compound; case; theory; remark; result
magnesium oxide; Be dopant on a Mg site, neutral charge state, relaxed off-site Be, defect density 1e20 cm^-3; r2SCAN + T-matrix and Boltzmann transport; this method missed its lab check; "lattice thermal conductivity at 300 K (free paths limited by boundaries to 20 nm) 16.8 W/(m K); lattice thermal conductivity at 300 K (free paths limited by boundaries to 100 nm) 26.3 W/(m K); lattice thermal conductivity at 300 K (free paths limited by boundaries to 1000 nm) 35.4 W/(m K)"
isolated Mo adatom on Mo(100); -; r2SCAN+rVV10; "this method missed its lab check on metal adatoms; probably depends on the cell's size; the slab's magnetism may be an artefact"; adsorption energy from the free atom (negative if bound) -5.583 eV
a-InGaZnO (In:Ga:Zn = 1:1:2); "O atom (neighbours Ga at 1.81 Å (which has 3 O), In at 2.07 Å (5 O), In at 2.16 Å (5 O); 2.71 Å from the defect) at an O vacancy (charge +1; the missing O was bonded to 1 In and 2 Ga; nearest metals Ga at 1.8 Å, In at 2.3 Å, Ga at 3.0 Å, Zn at 3.1 Å and Ga at 3.4 Å)"; LAK on r2SCAN geometries; "not checked against measurements; a learned potential made the glass; it may ionize in a larger cell; this form is never the stable one in HSE06"; "isotropic ¹⁷O hyperfine coupling -102 MHz; principal ¹⁷O hyperfine value (smallest in size) -90.0 MHz; principal ¹⁷O hyperfine value (middle in size) -90.0 MHz; principal ¹⁷O hyperfine value (largest in size) -125 MHz"
surface reaction Ta(CH3OH)(CH3O)N* → Ta(CH3O)N* + CH3OH* on the N termination of ε-phase TaN(10-11); -; harmonic transition-state theory on r2SCAN+rVV10//rev-vdW-DF2; "the same calculation in rev-vdW-DF2 missed its lab check on barriers; the barrier may be far too high, as the path may not begin at the reactant's lowest pose"; "log10 of the forward rate constant in s⁻¹ (200 °C) 6.4; log10 of the forward rate constant in s⁻¹ (300 °C) 7.9; log10 of the forward rate constant in s⁻¹ (400 °C) 8.9; log10 of the backward rate constant in s⁻¹ (300 °C, per site at unit coverages) 5.6"
amorphous InGaZnO4 (cooled at 270 K/ps); "In atom (bonded to 6 O; 2.66 Å from the defect) at interstitial H (charge -1; as a hydroxyl; nearest metals Ga at 2.4 Å, In at 2.5 Å, Zn at 2.6 Å, In at 2.7 Å and Zn at 2.7 Å)"; r²SCAN; "such values missed their lab check, which had only other elements; a learned potential made the glass; it may ionize in a larger cell; metals trap two of the electrons, and in HSE06 such forms are almost never as stable as charge +1; includes a lasting rearrangement of the glass; the sign means little, as η is near 1"; "quadrupole coupling C_Q of ¹¹⁵In -171 MHz; field-gradient asymmetry η 0.94"
CH3C(C)CH2(ads) → CH3CC(ads) + CH2(ads) on Al3Ta(110) with Al termination; -; optB88-vdW//rev-vdW-DF2; not checked against measurements; reaction energy (each species adsorbed separately) 0.47 eV
In/V co-substituted rutile TiO2 (1 In and 1 V per 8 f.u., each replacing one Ti); most stable of the configurations tested, unstressed P1 structure, axes as in ideal rutile with a ≤ b; LDA; not checked against measurements; "lattice constant a 4.595 Å; lattice constant b 4.601 Å; lattice constant c 2.950 Å; volume per formula unit 31.19 Å³; largest deviation of a cell angle from 90° 0.3 degrees"
bare Ta(110); "C atom (in C8H10O2Ru; bonded to O and Ru, and to 3 Ta of the surface; one of 2 alike) of the adsorbed product of the step Ru(dmbd)(CO)3 → Ru(dmbd)(CO)2* + CO* (dmbd = 2,3-dimethylbutadiene), coverage 0.81 per nm²"; RPBE ΔSCF on r2SCAN+rVV10 geometries; "not checked against measurements; the product may have lower forms"; core-level C 1s binding-energy shift (relative to C bonded to O and Ru in gaseous Ru(dmbd)(CO)3, after adding the adsorbate-free surface's work function) -3.61 eV